Computed values

* ordered Hf0.5Zr0.5O2 (#7), C replacing O (C_O), polar orthorhombic phase, Hf and Zr in alternate (001) planes, charge -1, spin 1/2, on the O site with 2 Hf and 2 Zr at a mean 2.19 Å, about C1 symmetry, nucleus: O with 2 Zr at 2.02 to 2.16 Å and 1 Hf at 2.15 Å, 2.84 Å from the atom with the most spin: HSE (remark: this charge is never the stable one) ¹⁷O A_iso -6.46 MHz, ¹⁷O dipolar hyperfine coupling T (A∥ = a_iso + 2T) -2.59 MHz, ¹⁷O nuclear quadrupole coupling e²Qq/h 1.54 MHz, ηQ 0.62, ∫(ρ↑ − ρ↓) dV over the atom's Voronoi cell 0.015 electrons, s-orbital spin population in the atom's PAW sphere 0.001 electrons
* N on O's site in amorphous Ga-Zn oxide (Ga:Zn = 1:2), at an O site originally bonded to Ga at 1.82 Å, Zn at 1.92 Å, Zn at 1.99 Å: DD-PBE0 (remark: a learned potential made the glass; not checked against measurements, and a related check on crystals missed; one site in one model) energy change on filling the oxygen vacancy from ½N2 (charge 0 before and -1 after, Fermi level at the conduction band edge, negative if favourable) -0.70 eV, energy change on filling the oxygen vacancy from ½N2 (charge +2 before and -1 after, Fermi level at the conduction band edge, negative if favourable) -3.00 eV
* gaseous Ga(CF3), name: (trifluoromethyl)gallium: r2SCAN-D4//ωB97X-D3(BJ) (remark: this method's mean absolute error is over its lab check's limit) ionisation energy (vertical) 8.94 eV
* Ag at the Σ9 (111)/(-1-15)[1-10] asymmetric tilt grain boundary in fcc Cu, replacing Cu, 3.01 solute atoms per nm²: r2SCAN + Landauer transport (remark: this method missed its lab check on pure metals' clean boundaries; a lower structure may exist; may not be converged) change in specific resistance relative to the clean grain boundary 0.013 fΩ m², area-specific resistance 0.156 fΩ m², electron reflection coefficient R (mean), (111) side incidence 14.4 %, electron reflection coefficient R (mean), (-1-15) side incidence 15.4 %, G/A (Landauer) 0.9556 ×10¹⁵ S/m²
* Al (#225), Hf_Al at the unstable stacking fault along the 1/6[11-2] slip path on (111): RPBE on r2SCAN geometries (remark: not checked against measurements) E_seg at the site nearest the fault plane, negative for binding -0.111 eV
* amorphous Al2O3/amorphous InGa3Zn2O8 heterostructure, O atom (bonded to 2 Ga at 1.84 to 1.88 Å and 1 Zn at 1.98 Å; 3.9 Å into the amorphous InGa3Zn2O8 from the interface) in a stack: PBEsol ΔSCF on HSE06 geometries (remark: atoms' shifts narrowly missed their lab check; one small model of the interface) O 1s binding energy shift relative to the average inside the amorphous InGa3Zn2O8 0.03 eV, initial-state shift ΔEB of the O 1s level relative to its mean in the interior of the amorphous InGa3Zn2O8 -0.13 eV, O 1s binding-energy shift due to final-state effects (reference: average line inside the amorphous InGa3Zn2O8 film) 0.16 eV
* bare Mo(110) vs. the (0001) face of β-Si3N4 with 6.0 OH and 6.0 NH per nm², initial uptake of MoO2Cl2 after the inhibitor (dimethylamino)trimethylsilane (100 Pa; a layer with a one-molecule gap in each cell wherever it stays), gas-phase precursor at a pressure of 10 Pa: transition-state theory on rev-vdW-DF2//r2SCAN+rVV10 (no better than guessing on published processes) (remark: this method missed its lab check on sticking probabilities; first steps on ideal surfaces, not a film's selectivity; the slab has a lower form; this approach missed its lab check on selectivity; uptake on Mo(110) may be too high; uptake on hydroxylated Si3N4 may be too high) lg of the uptake rate on Mo(110) relative to that on hydroxylated Si3N4, at 250 °C 5.2, lg of the uptake rate on Mo(110) relative to that on hydroxylated Si3N4, at 400 °C 4.9, lg of the uptake rate on Mo(110) relative to that on hydroxylated Si3N4, at 550 °C 4.7
* Ir (#225), substitutional Os (Ir site) at the 1/2⟨110⟩ dislocation of edge character, b = 1/2⟨110⟩, line direction ⟨112⟩, slip plane (111), defect spacing of 9.4 Å along the line: GGA-PBEsol (remark: the same calculation in r2SCAN missed its lab check in other metals) binding energy to the dislocation (positive = attractive) 0.04 eV
* gaseous La(NH2)2, name: diamidolanthanum: r2SCAN-D4//ωB97X-D3(BJ) (remark: not checked against measurements) ionisation energy (vertical) 4.93 eV, adiabatic ionization energy 4.80 eV, vertical electron affinity EA_v 0.46 eV, adiabatic electron affinity (AEA) 0.46 eV, E(neutral) − E(anion) at the anion's equilibrium geometry 0.49 eV
* amorphous InGaZnO4 of low density (5.53 g/cm³), O atom (neighbours Ga at 1.84 Å (which has 3 O), Zn at 1.94 Å (4 O), Zn at 1.95 Å (4 O), Zn at 2.36 Å (5 O); 3.33 Å from the defect) at an O vacancy (charge 0; the missing O was bonded to 2 Ga and 3 Zn; nearest metals Zn at 1.7 Å, Ga at 1.7 Å, Ga at 2.3 Å, Zn at 2.4 Å and Zn at 2.5 Å): r2SCAN ΔSCF (remark: not checked against measurements; a learned potential made the glass) O 1s core-level binding energy shift relative to the O average in the defect-free film -0.44 eV
* (0001)-oriented α-phase Al2O3 (initially adsorbate-free) with 2 F substituted per O removed, at 7.3 O removed per nm², 1.37 nm² surface cell: r2SCAN+rVV10 (remark: a rebuilt layer, which a real surface needn't reach) highest occupied state of the slab's upper half relative to the vacuum level -9.09 eV, LUMO level of the upper half of the slab relative to vacuum -2.42 eV
* aqueous conversion of [CuF2(H2O)4] (octahedral, doublet) to [CuF2(H2O)3] (square pyramidal, doublet), reaction balanced with liquid water: ωB97M-V/SMD//B3LYP-D4 with 12 explicit outer waters and a learned potential's vibrations (remark: not checked against measurements; unsure by about 10 kJ/mol; a structure keeps a stray imaginary mode) standard Gibbs energy change at 25 °C 2.0 kJ mol⁻¹
* pair of neutral Zr and Hg atoms in vacuum, pair energy minus the sum of the isolated-atom energies, lowest state found: scalar-relativistic LDA (remark: not checked against measurements) interatomic potential energy U(r) at r = 0.8 Å 700.6 eV, interatomic potential energy U(r) at r = 0.9 Å 425.6 eV, interatomic potential energy U(r) at r = 1 Å 264.8 eV, interatomic potential energy U(r) at r = 1.1 Å 168.5 eV, interatomic potential energy U(r) at r = 1.2 Å 109.2 eV, interatomic potential energy U(r) at r = 1.3 Å 71.78 eV
* α-cristobalite SiO2(101) slab bearing 4.9 single silanols (≡Si-OH) per square nanometer of surface, band of the bend of OH bonded to In and Si (one mode per cell) at the reacting site after the step O-H* + InMe3 → O-InMe2* + CH4, cell area 1.6 nm²: GGA-PBEsol (remark: not checked against measurements; the product may have lower forms) out-of-plane IR intensity per cell 43 km/mol
* pair of neutral Na and Sc atoms in vacuum, energies in the center-of-mass system, collision at zero impact parameter, lowest state found: scalar-relativistic r2SCAN (remark: not checked against measurements) internuclear separation at closest approach for E = 1 eV 2.097 Å, internuclear separation at closest approach for E = 3 eV 1.799 Å, internuclear separation at closest approach for E = 10 eV 1.469 Å, internuclear separation at closest approach for E = 30 eV 1.183 Å, internuclear separation at closest approach for E = 100 eV 0.860 Å, internuclear separation at closest approach for E = 300 eV 0.608 Å
* non-crystalline In–Ga–Zn oxide with [In]:[Ga]:[Zn] = 1:1:2, O atom (bonded to 1 In, 1 Ga and 1 Zn; to 1 In, 1 Ga and 2 Zn without the defect; 1.88 Å from the defect) at interstitial H (charge -1; as a hydroxyl; nearest metals In at 2.5 Å, In at 2.6 Å, In at 2.8 Å, Zn at 2.8 Å and Ga at 3.0 Å): r²SCAN (remark: not checked against measurements; a learned potential made the glass; metals trap two of the electrons, and in HSE06 such forms are almost never as stable as charge +1; includes a lasting rearrangement of the glass; without the cell's charged background, about 0.2 eV higher per unit of positive charge; with the core hole its sign may differ) O 1s binding energy shift in the initial-state approximation, relative to the O mean in the pristine film -0.13 eV, initial-state oxygen 1s core-electron binding energy minus that of the same atom without the defect -0.23 eV